Within Meep, on r²SCAN with the gap of HSE06, tetragonal CrTiTaO6 [#102] (gap: HSE06, wavelength: 285, period: 78, width: 23, height: 117) is found to have a wire-grid extinction ratio at 285 nm of 6.8 dB and a wire-grid transmittance at 285 nm of 83 %.